Formula & Symmetry & Case & Functional & Remark & Result & measured \\
\hline
AgGaOSe & R3m & - & DFT-PBE & - & mean density of states in a window of roughly ±0.2 eV centred on E$_{F}$ 0.238 states/eV per atom; Fermi-surface average of v$_{F}$ 4.255 10⁵ m/s & - \\
TaSnS$_{4}$ & - & nanosheet, uniaxial strain of -1.5% in the sheet plane, transverse to the shortest primitive vector & DFT-PBEsol & - & mean density of states in a window of roughly ±0.2 eV centred on E$_{F}$ 0.421 states/eV per atom; E$_{strain}$ 2.116 meV per atom; uniaxial stress (tension positive) -1.149 N/m & - \\
Cu$_{2}$RhCoAl$_{4}$ & P4/mmm & - & RPBE & doubtful & mean density of states in a window of roughly ±0.2 eV centred on E$_{F}$ 0.405 states/eV per atom & - \\
FePd & Pm-3m & - & SCAN & not the ground state & mean density of states in a window of roughly ±0.2 eV centred on E$_{F}$ 1.044 states/eV per atom; Fermi-surface average of v$_{F}$ 3.600 10⁵ m/s; spin polarization P close to the Fermi level -70.94 %; largest single-site spin moment (m$_{max}$) 3.297 μ_B & FePd (CuAuI type, P4/mmm): ordered moment = 2.85 μB (for Fe) \\
NbRuO$_{4}$ & Cmmm & +1% (010) biaxial strain & DFT-PBE & - & mean density of states in a window of roughly ±0.2 eV centred on E$_{F}$ 0.685 states/eV per atom & - \\
TiCrN$_{2}$ & P4/mmm & +2.4% (110) biaxial strain & DFT-PBEsol & - & mean density of states in a window of roughly ±0.2 eV centred on E$_{F}$ 0.402 states/eV per atom; Fermi-surface average of v$_{F}$ 4.984 10⁵ m/s; spin polarization P close to the Fermi level 3.61 %; largest single-site spin moment (m$_{max}$) 2.115 μ_B; average in-plane stress (tensile positive) 13.87 GPa & - \\
IrCoAl$_{2}$ & P4/mmm & - & DFT-PBE & - & mean density of states in a window of roughly ±0.2 eV centred on E$_{F}$ 0.308 states/eV per atom; spin polarization P close to the Fermi level 21.89 %; largest single-site spin moment (m$_{max}$) 0.313 μ_B & - \\
hcp Pt & P63/mmc & - & DFT-PBE & - & mean density of states in a window of roughly ±0.2 eV centred on E$_{F}$ 1.815 states/eV per atom; Fermi-surface average of v$_{F}$ 3.875 10⁵ m/s & - \\
VSiCSn & P3m1 & - & MS2 & - & mean density of states in a window of roughly ±0.2 eV centred on E$_{F}$ 0.330 states/eV per atom; Fermi-surface average of v$_{F}$ 3.672 10⁵ m/s; spin polarization P close to the Fermi level 36.00 %; largest single-site spin moment (m$_{max}$) 2.521 μ_B & - \\
HfZrNbN3 & P3m1 & - & DFT-r2SCAN & - & mean density of states in a window of roughly ±0.2 eV centred on E$_{F}$ 0.345 states/eV per atom & - \\
α-zirconium & P6$_{3}$/mmc & - & DFT-r2SCAN & - & mean density of states in a window of roughly ±0.2 eV centred on E$_{F}$ 0.879 states/eV per atom & - \\
CoNi3Si4 & Pm & +3% biaxial strain in the (100) plane & DFT-r2SCAN & - & mean density of states in a window of roughly ±0.2 eV centred on E$_{F}$ 0.280 states/eV per atom & - \\
Ba$_{2}$TiTaO$_{6}$ & P4/mmm & - & revPBE & - & mean density of states in a window of roughly ±0.2 eV centred on E$_{F}$ 0.248 states/eV per atom & - \\
Sc$_{2}$CoSiN$_{4}$ & P$\bar{6}$m2 & - & DFT-PBEsol & - & mean density of states in a window of roughly ±0.2 eV centred on E$_{F}$ 0.807 states/eV per atom; spin polarization P close to the Fermi level -14.48 % & - \\
TaWRu3Co3 & P4mm & - & revTPSS & - & mean density of states in a window of roughly ±0.2 eV centred on E$_{F}$ 0.818 states/eV per atom & - \\
TaNbAsP & Pmm2 & +0.8% uniaxial strain parallel to [010] & DFT-PBEsol & - & mean density of states in a window of roughly ±0.2 eV centred on E$_{F}$ 0.148 states/eV per atom; E$_{strain}$ 0.659 meV per atom; uniaxial tensile stress (negative in compression) 1.708 GPa & - \\
Zr4AgCu & C2/m & +2.25% biaxial strain in the (010) plane & DFT-PBEsol & - & mean density of states in a window of roughly ±0.2 eV centred on E$_{F}$ 0.700 states/eV per atom; E$_{strain}$ 10.64 meV per atom; average in-plane stress (tensile positive) 3.878 GPa & - \\
NiCu4 & C2/m & - & DFT-PBE & - & mean density of states in a window of roughly ±0.2 eV centred on E$_{F}$ 0.475 states/eV per atom & - \\
CeB$_{3}$C$_{3}$ & R3m & +3% (0001) biaxial strain & DFT-r2SCAN & doubtful & mean density of states in a window of roughly ±0.2 eV centred on E$_{F}$ 0.281 states/eV per atom; spin polarization P close to the Fermi level 33.76 % & - \\
La2Pd3IrGa4 & P4mm & - & WC & - & mean density of states in a window of roughly ±0.2 eV centred on E$_{F}$ 0.837 states/eV per atom & - \\
Ag$_{2}$CoMnO$_{4}$ & I$\bar{4}$m2 & - & PBE+U & - & mean density of states in a window of roughly ±0.2 eV centred on E$_{F}$ 0.475 states/eV per atom; spin polarization P close to the Fermi level -38.37 %; largest single-site spin moment (m$_{max}$) 4.029 μ_B & - \\
MgSnAs$_{2}$ & R3m & -0.75% uniaxial strain parallel to [11$\bar{2}$0] & DFT-PBEsol & doubtful: the k-mesh, or the interpolation on it, may be too coarse & mean density of states in a window of roughly ±0.2 eV centred on E$_{F}$ 0.074 states/eV per atom & - \\
MoAg & Cmmm & +1% (100) biaxial strain & RPBE & - & mean density of states in a window of roughly ±0.2 eV centred on E$_{F}$ 0.718 states/eV per atom; Fermi-surface average of v$_{F}$ 5.469 10⁵ m/s & - \\
La$_{2}$RuAlO$_{6}$ & P4/mmm & - & vdW-DF & - & mean density of states in a window of roughly ±0.2 eV centred on E$_{F}$ 0.292 states/eV per atom; spin polarization P close to the Fermi level 3.66 % & - \\
SrAu$_{5}$ & P6/mmm & -1.5% uniaxial strain parallel to [0001] & DFT-PBE & - & mean density of states in a window of roughly ±0.2 eV centred on E$_{F}$ 0.386 states/eV per atom; uniaxial tensile stress (negative in compression) -1.352 GPa & - \\
AuSn$_{2}$Sb$_{2}$ & C2/c & - & DFT-PBE & - & mean density of states in a window of roughly ±0.2 eV centred on E$_{F}$ 0.427 states/eV per atom & - \\
AgScO$_{2}$ & P4/mmm & - & r2SCAN+D3(BJ) & doubtful & mean density of states in a window of roughly ±0.2 eV centred on E$_{F}$ 0.239 states/eV per atom & - \\
NbWMo & P3m1 & (0001) biaxial strain, ε$_{∥}$ = -3%, ε$_{⊥}$ = 0 & DFT-PBEsol & doubtful: the average over energy may be far from the value at the Fermi level itself, and can even change the other way & mean density of states in a window of roughly ±0.2 eV centred on E$_{F}$ 0.468 states/eV per atom & - \\
TiSSe & - & nanosheet, uniaxial strain of -1.5% in the sheet plane, transverse to the shortest primitive vector & DFT-r2SCAN & - & mean density of states in a window of roughly ±0.2 eV centred on E$_{F}$ 0.147 states/eV per atom; E$_{strain}$ 2.253 meV per atom; uniaxial stress (tension positive) -1.139 N/m & - \\
La$_{2}$CoAlO$_{6}$ & P4/mmm & - & WC & - & mean density of states in a window of roughly ±0.2 eV centred on E$_{F}$ 0.350 states/eV per atom; spin polarization P close to the Fermi level -73.08 % & - \\
Nb$_{4}$AsP$_{3}$ & Pmm2 & - & WC & doubtful & mean density of states in a window of roughly ±0.2 eV centred on E$_{F}$ 0.131 states/eV per atom & - \\
FeCoB & Fmmm & +1.6% biaxial strain in the (100) plane & DFT-PBE & - & mean density of states in a window of roughly ±0.2 eV centred on E$_{F}$ 0.689 states/eV per atom; spin polarization P close to the Fermi level -23.74 %; largest single-site spin moment (m$_{max}$) 2.024 μ_B & - \\